Simulation summary

| formula | symmetry | system | theory | remark | surface formation energy [J m-2] |
|---|---|---|---|---|---|
| Ti4GeSi3 | No. 11 | (014) face | r2SCAN | - | 1.47 |
| Hf3TiSn4O12 | Pm | (110) surface | r2SCAN | perhaps lowered by a distortion | 0.88 |
| Mg4TeO7 | No. 216 | (111) face | r2SCAN | may be polar | 0.97 |
| Mg8Cd15SiS24 | No. 1 | (-111) face | r2SCAN | - | 0.43 |
| InGa31O48 | No. 1 | (01-1) face | r2SCAN | - | 1.43 |
| ZrTiIr | Imma | (121) surface | r2SCAN | - | 2.34 |
| HfTeSe | No. 156 | (01-13) face | r2SCAN+D4 | - | 0.38 |
| TaAs | I41md | (103) surface | r2SCAN | - | 1.86 |
| Ca16CoSi7O32 | No. 1 | (100) face | r2SCAN | - | 1.00 |
| black P | Cmce | (010) surface | r2SCAN+rVV10 | - | 0.22 |
| LiSn4Se5 | No. 87 | (100) face | r2SCAN+rVV10 | - | 0.38 |
| Pd12PtCu6 | No. 148 | (21-31) face | r2SCAN | - | 1.68 |
| CaSnSe2 | No. 166 | (0001) face | r2SCAN+rVV10 | may be polar | 1.69 |
| Sr2AlSbO6 | Fm-3m | (110) surface | r2SCAN+rVV10 | - | 1.84 |
| Y3Fe4GaO12 | I-42d | (110) surface | r2SCAN+U | - | 1.96 |
| Rb2Zn3F8 | No. 166 | (0001) face | r2SCAN+rVV10 | - | 0.35 |
| 12R-Cs2NaAlF6 | - | (11-20) face | r2SCAN | - | 0.39 |
| UMgPd6 | P4/mmm | (001) surface | r2SCAN | - | 1.44 |
| Pd5Al2Si | No. 55 | (100) face | r2SCAN | - | 1.35 |
| SrYCl5 | C2/c | (131) surface | r2SCAN | - | 0.24 |
| Na2ZnSiO4 | No. 7 | (010) face | r2SCAN+rVV10 | - | 0.79 |
| Na2BrCl | No. 166 | (21-34) face | r2SCAN | - | 0.28 |
| ZrTaN | P3m1 | (11-20) surface | r2SCAN | - | 2.56 |
| Mg7Ag2 | No. 164 | (11-20) face | r2SCAN | - | 0.72 |
| LaPb2Bi2 | No. 63 | (010) face | r2SCAN+rVV10 | - | 0.47 |
| NaTbSi2O6 | No. 2 | (-111) face | r2SCAN | - | 1.27 |
| Li2AuSn | No. 216 | (111) face | r2SCAN | - | 0.61 |
| CaAu4Sn12 | No. 204 | (310) face | r2SCAN | - | 0.63 |
| Ti2Sn | P-62m | (30-32) surface | r2SCAN | - | 1.41 |
| sulvanite Cu3NbTe4 | - | (100) face | r2SCAN+rVV10 | may be polar | 0.68 |
| HoCuAl | No. 189 | (10-10) face | r2SCAN | - | 1.59 |
| Sr2Au3Zn5 | No. 72 | (321) face | r2SCAN | - | 0.80 |